Computed values

a (10-10)-oriented 6H-perovskite Ba3YRu2O9 surface (a half layer of Ba2Y2 termination above O) was studied in r²SCAN, where its surface energy equals 1.33 J/m2.
Within HSE06, the (10-11) surface of LaInO3 [P63/mmc] (ending in half a plane of La over 2 O, from the bulk band edges) is found to have an ionization energy of 5.52 eV.
The (010) surface of BaV8O16 [P-1] (ending in 2 O over 2 V) was studied in r²SCAN, where its work function equals 5.71 eV.
Within r²SCAN, the (011) surface of MoCo2B4 [Immm] (ending in half a plane of Mo over Co) is found to have a surface energy of 3.41 J/m2.